Computed values

Al substituting for Co in HfCoSi (Pnma) (12.5% Al) was studied in hybrid DFT (HSE06), where its density of states within about 0.4 eV of the Fermi level equals 0.361 states/eV per atom.

Within hybrid DFT (HSE06), the Li_Ni defect (next to 6 Fe, 2 Mn, 3 Ni and 1 Pt) in monoclinic Fe2 Mn1 Ni2 Pt1 (Pm, monoclinic) (with 12.5% lithium) is found to have a density of states within about 0.4 eV of the Fermi level of 0.312 states/eV per atom, a spin polarisation near the Fermi level of -35.12 %, a net spin moment of the cell of 47.24 μB and a largest spin moment on one atom of 3.996 μB.